r2SCAN+U run on YMoO3 in Pnma finished: net moment per magnetic atom with spins free to turn = 0.00 μB
r2SCAN+U run on Sr2FeAlO6 in Fm-3m finished: net moment per magnetic atom with spins free to turn = 0.00 μB
r2SCAN+U run on Fe8O9 in P-1 finished: net moment per magnetic atom with spins free to turn = 0.00 μB
r2SCAN+U run on Fe7O8 in P-1 finished: net moment per magnetic atom with spins free to turn = 0.00 μB
r2SCAN+U run on double perovskite Ba2MnWO6 in Fm-3m finished: net moment per magnetic atom with spins free to turn = 0.00 μB